{"formula": "ZrTiO₄ (zirconium titanate)", "sg": "P2/c, no. 13", "case": "(001)-oriented surface, t_film = 12.7 Å", "xc": "WC", "remark": "doubtful: it includes the strain energy of another functional's geometry", "surface energy [J/m2]": 1.2}
{"formula": "Co1 Zn1", "sg": "P6̄m2, no. 187", "case": "(112̄0)-oriented surface, t_film = 7.7 Å", "xc": "PET-OMat-S (machine-learned potential)", "surface energy [J/m2]": 1.4}
{"formula": "RuIr", "sg": "C2/m", "case": "(100) surface, 13.2 Å film", "xc": "r2SCAN meta-GGA", "remark": "doubtful: it includes the strain energy of another functional's geometry", "surface energy [J/m2]": 2.6}
{"formula": "fluorite cadmium fluoride", "case": "(111)-oriented surface, t_film = 12.7 Å", "xc": "PET-MAD-S 1.6 (machine-learned potential)", "surface energy [J/m2]": 0.5}
{"formula": "ferroelectric lithium tantalate", "sg": "R3c, no. 161", "case": "(112̄0)-oriented surface, t_film = 7.7 Å", "xc": "DFT (PBEsol)", "surface energy [J/m2]": 1.5}
{"formula": "Si6 V1 W2", "sg": "Immm, no. 71", "case": "(110)-oriented surface, t_film = 8.8 Å", "xc": "DFT (PBE)", "remark": "doubtful: it includes the strain energy of another functional's geometry", "surface energy [J/m2]": 2.3}
{"formula": "monoclinic LiYO2", "sg": "P21/c", "case": "(010) surface, 15.2 Å film", "xc": "SevenNet-0 (machine-learned potential)", "surface energy [J/m2]": 1.2}
{"formula": "Co (cobalt)", "sg": "Fd3̄m, no. 227", "case": "(111)-oriented surface, t_film = 9.4 Å", "xc": "DFT (PBEsol)", "surface energy [J/m2]": 2.8, "experiment": "Co (Fm-3m): mean surface energy 1.95 J/m² (solid-vapour, near melting point)"}
{"formula": "NaAgO", "sg": "F-43m", "case": "(110) surface, 9.9 Å film", "xc": "WC", "remark": "doubtful: it includes the strain energy of another functional's geometry", "surface energy [J/m2]": 0.2}
{"formula": "MgSiO₃ (magnesium metasilicate)", "sg": "C2/m, no. 12", "case": "(100)-oriented surface, t_film = 15.5 Å", "xc": "PET-OMat-S+D3(BJ) (machine-learned potential)", "surface energy [J/m2]": 1.3}
{"formula": "PtCoO₂ delafossite", "case": "(112̄0)-oriented surface, t_film = 7.0 Å", "xc": "PET-OMAD-S (machine-learned potential)", "surface energy [J/m2]": 1.9}
{"formula": "O5 Ta1 V1", "sg": "P2₁/m, no. 11", "case": "(010)-oriented surface, t_film = 9.3 Å", "xc": "LDA+U", "remark": "doubtful: it includes the strain energy of another functional's geometry", "surface energy [J/m2]": 1.0}
{"formula": "ε-dititanium nitride", "sg": "P4₂/mnm, no. 136", "case": "(100)-oriented surface, t_film = 19.8 Å", "xc": "PBE+rVV10L", "remark": "doubtful: it includes the strain energy of another functional's geometry", "surface energy [J/m2]": 3.1}
{"formula": "wurtzite cadmium sulphide", "sg": "P6₃mc, no. 186", "case": "(112̄0)-oriented surface, t_film = 6.3 Å", "xc": "DFT (PBEsol)", "remark": "doubtful: it includes the strain energy of another functional's geometry", "surface energy [J/m2]": 0.5}
{"formula": "ZrRuP", "sg": "Pnma", "case": "(001) surface, 14.6 Å film", "xc": "r2SCAN+rVV10", "surface energy [J/m2]": 2.7}
{"formula": "rock-salt TiN", "sg": "Fm-3m", "case": "(110) surface, 9.0 Å film", "xc": "DFT (PBEsol)", "remark": "doubtful: it includes the strain energy of another functional's geometry", "surface energy [J/m2]": 2.9}
{"formula": "CoB (cobalt monoboride)", "sg": "Pnma, no. 62", "case": "(001)-oriented surface, t_film = 5.8 Å", "xc": "DFT (PBEsol)", "surface energy [J/m2]": 3.6}
{"formula": "Co2 Mn1", "sg": "P3̄m1, no. 164", "case": "(0001)-oriented surface, t_film = 5.9 Å", "xc": "MEAM (force field)", "surface energy [J/m2]": 1.8}
{"formula": "β-NaFeO2-type zinc germanium nitride", "case": "(100)-oriented surface, t_film = 8.2 Å", "xc": "DFT (PBEsol)", "surface energy [J/m2]": 1.7}
{"formula": "B2 YAu", "case": "(110)-oriented surface, t_film = 12.7 Å", "xc": "revPBE", "remark": "doubtful: it includes the strain energy of another functional's geometry", "surface energy [J/m2]": 0.9}
{"formula": "Hg1 Mg2 O4 Zn1", "sg": "Amm2, no. 38", "case": "(010)-oriented surface, t_film = 8.0 Å", "xc": "r2SCAN meta-GGA", "remark": "doubtful: the cells may differ in a second way, such as a distortion that only some of them made, so their differences needn't come from the stated change", "surface energy [J/m2]": 1.6}
{"formula": "Al1 Cu1 Ni1", "sg": "I4mm, no. 107", "case": "(110)-oriented surface, t_film = 10.3 Å", "xc": "MACE-MPA-0 (machine-learned potential)", "surface energy [J/m2]": 1.4}
{"formula": "C2 Mo1 Ta1", "sg": "P6̄m2, no. 187", "case": "(112̄0)-oriented surface, t_film = 8.9 Å", "xc": "DFT (PBEsol)", "surface energy [J/m2]": 3.3}
{"formula": "Al2 Ge1 Si1 Y2", "sg": "Amm2, no. 38", "case": "(010)-oriented surface, t_film = 6.0 Å", "xc": "SevenNet-0 (machine-learned potential)", "surface energy [J/m2]": 1.1}
{"formula": "Hf1 N2 Ti1", "sg": "P4/mmm, no. 123", "case": "(110)-oriented surface, t_film = 6.5 Å", "xc": "DFT-LDA", "surface energy [J/m2]": 1.8}
{"formula": "rutile SnO2", "sg": "P42/mnm", "case": "(001) surface, 4.9 Å film", "xc": "DFT (PBE)", "surface energy [J/m2]": 1.9}
{"formula": "SrPd2As2", "sg": "I4/mmm", "case": "(100) surface, 4.4 Å film", "xc": "r2SCAN meta-GGA", "surface energy [J/m2]": 0.8}
{"formula": "CsCl-type nickel monoaluminide", "case": "(110)-oriented surface, t_film = 6.1 Å", "xc": "PW91", "remark": "doubtful: it includes the strain energy of another functional's geometry", "surface energy [J/m2]": 1.5}
{"formula": "Al4 Co1 Pt1 Ru2", "sg": "P4/mmm, no. 123", "case": "(110)-oriented surface, t_film = 10.5 Å", "xc": "BLYP", "remark": "doubtful: it includes the strain energy of another functional's geometry", "surface energy [J/m2]": 1.2}
{"formula": "Ga1 N4 Sc1 Y2", "sg": "Cm, no. 8", "case": "(010)-oriented surface, t_film = 4.9 Å", "xc": "MACE-MPA-0 (machine-learned potential)", "surface energy [J/m2]": 2.0}
{"formula": "Al1 As1 In1 P1", "sg": "R3m, no. 160", "case": "(112̄0)-oriented surface, t_film = 4.1 Å", "xc": "DFT (PBEsol)", "remark": "doubtful: it includes the strain energy of another functional's geometry", "surface energy [J/m2]": 0.5}
{"formula": "Ag2 Ni1 Sn1", "sg": "P4/nmm, no. 129", "case": "(100)-oriented surface, t_film = 4.2 Å", "xc": "PET-OMat-S (machine-learned potential)", "surface energy [J/m2]": 0.8}